Simulation summary

crystal, symmetry, method, remark, result
CrLiNaO3, No. 9, r²SCAN+U, the magnetic order is undecided, net magnetic moment μ 0.33 μB per atom
ZnCuTb, No. 44, r2SCAN, -, ΔHf -0.35 eV atom⁻¹
Fe3SbAs2O12, I41md, r²SCAN+U, -, theoretical band gap 1.33 eV
MgO4, No. 94, r2SCAN, -, net magnetic moment μ 0.00 μB per atom